Calculated properties

O vacancy with 2 added H atoms near the monoclinic HfO$_2$(001)/amorphous SiO$_2$ interface, z = 5.9 Å into m-HfO$_2$, with z = 0 at interface 1 | HSE06 (remark: one site in one model; its depth differs with its charge; not checked against measurements) | binding energy (positive if bound) relative to 2 separate atoms of interstitial H 4.7 Å into the monoclinic HfO2 (Fermi level at mid-gap of monoclinic HfO2) 1.95 eV